Na2CdO2 in Pbcn, no. 60, ion: Na, by: vacancy, directions: 1; r2SCAN (on a learned potential's structures, which DFT didn't relax again where its forces were small, with any size correction from that potential's own relaxations); sodium vacancy migration energy: 0.21 eV
NaLaTiO4 in P4/nmm, no. 129, ion: Na, by: vacancy, directions: 1; r2SCAN (on a learned potential's structures, which DFT didn't relax again where its forces were small, with any size correction from that potential's own relaxations); sodium vacancy migration energy: 0.32 eV